Calculated properties

CoBaF6 (R-3m) was studied in HSE06 hybrid DFT, where its magnetic moment per atom equals 0.62 μB/atom.
The (11-20) face of CrRbSe2 (P-3m1) (7.6 Å film) was studied in rSCAN, where its magnetic moment per atom equals 0.75 μB/atom.
The (110) face of Ni4CoFe5 (P4/mmm) (7.0 Å film) was studied in r²SCAN+rVV10, where its magnetic moment per atom equals 1.97 μB/atom.
CoRh (P4mm) was studied in HSE06 hybrid DFT, where its magnetic moment per atom equals 1.51 μB/atom.
Within vdW-DF, the (110) face of NiPdCo3Fe5 (P4mm) (3.8 Å film) is found to have a magnetic moment per atom of 2.06 μB/atom.
Ga3Co2FeZr3 (P-62m) was studied in WC, where its magnetic moment per atom equals 0.08 μB/atom.
The (10-10) face of Mn2TiO6 (P-31m) (4.1 Å film) was studied in PBEsol+U (remark: not the ground state), where its magnetic moment per atom equals 0.67 μB/atom.
Co2BaO3 (P2/m) was studied in HSE06 hybrid DFT, where its magnetic moment per atom equals 0.33 μB/atom.
Within r2SCAN meta-GGA, the (001) face of MnLiF4 (P21/c) (13.1 Å film) is found to have a magnetic moment per atom of 0.67 μB/atom.
FeMn2Hf3 (P4/mmm) was studied in r2SCAN meta-GGA, where its magnetic moment per atom equals 0.24 μB/atom.
The (100) face of MoKPO5Cl (P4/nmm) (9.7 Å film) was studied in DFT-LDA, where its magnetic moment per atom equals 0.11 μB/atom.
Within r2SCAN meta-GGA, CaCu3SiGe3O12 (R-3) is found to have a magnetic moment per atom of 0.15 μB/atom.
Within GGA-PBEsol, the (001) surface of Fe2Al3 (I4/mmm) (21.4 Å film) is found to have a magnetic moment per atom of 0.01 μB/atom.
The (111) face of In3Ho (Pm-3m) (5.3 Å film) was studied in LDA (VWN), where its magnetic moment per atom equals 0.87 μB/atom.
Within HISS, a (11-20)-oriented slab of IrLa2Ca (about 8 Å thick (on the ordered crystal's own axes), with Y for the outermost Ca) is found to have a magnetic moment per atom of 0.19 μB/atom.
Ti2ZrN3 (P-62c) was studied in GGA-PBEsol, where its magnetic moment per atom equals 0.18 μB/atom.